Calculated properties

Ba2Au6InAl (C2/m)
functional: r²SCAN
per-atom electron population of the occupied In(5p) states: 2.7
band center ε_5p − EF of occupied In states: -3.00 eV
per-atom electron population of the occupied Al(3p) states: 2.7
band center ε_3p − EF of occupied Al states: -3.45 eV

cubic double perovskite Sr2CrSbO6
functional: r²SCAN+U
strontium electric field gradient (Vzz): 0.00 ×10²¹ V/m²
chromium electric field gradient (Vzz): -0.01 ×10²¹ V/m²
ηQ(Cr): 0.00
magnitude of e²qQ/h at the Cr site: 0.035 MHz
highest Cr NQR frequency: 0.018 MHz
antimony electric field gradient (Vzz): 0.013 ×10²¹ V/m²

Zn2In3Ga4 (C2/m)
functional: r²SCAN
average partial charge on zinc by Bader partitioning: -0.15 e
average partial charge on indium by Bader partitioning: 0.28 e
average partial charge on gallium by Bader partitioning: -0.13 e

TiPN3 (Amm2)
functional: r²SCAN
energy above hull (E_hull): 124 meV per atom
cohesion energy: 5.46 eV atom⁻¹
density ρ: 3.15 g cm⁻³

Sr2La2CuTi3O12 (P4/mmm)
functional: HSE06
maximum absolute site-projected moment within Cu spheres: 0.67 Bohr magnetons

ReH2Br6 (P21/c)
functional: r²SCAN+rVV10 shifted to the HSE06 gap
theoretical absorption onset energy minus bandgap: 0.06 eV
direct absorption onset at α = 10 μm⁻¹: 2.56 eV
α_direct at λ = 589 nm: 0.00 per μm
η_max of an ideal 0.5 μm thick solar cell (direct transitions only): 12.6 %

Ag2CoTi2S6 (C2/m)
functional: HSE06
theoretical E_gap: 1.4 eV

CmBS3 (Pna21)
functional: r²SCAN
mean Bader volume per curium atom: 19.1 Å³
avg. Bader vol. (B): 4.0 Å³
avg. Bader vol. (S): 25.6 Å³

V3Mo (Fm-3m)
functional: r²SCAN
ε1 at 633 nm: 1.8
imaginary part of the relative permittivity at 633 nm: 27

SrSnGe (P3m1)
functional: r²SCAN
germanium electric field gradient (Vzz): -4.21 ×10²¹ V/m²
ηQ(Ge): 0.00
magnitude of e²qQ/h at the Ge site: 19.9 MHz
highest Ge NQR frequency: 3.32 MHz

Ba3Co4Si16 (I4/mmm)
functional: r²SCAN
bulk modulus B: 101 GPa

Mn3Rh3Pt2 (Cmmm)
functional: r²SCAN
remark: metallic, and in good metals electrons carry most of the heat
bulk-to-shear modulus ratio: 1.97
vl: 5.08 km s⁻¹
vt: 2.79 km s⁻¹
Debye velocity: 3.11 km s⁻¹
characteristic Debye temperature Θ: 383 K
theoretical minimum κL: 1.0 W/m·K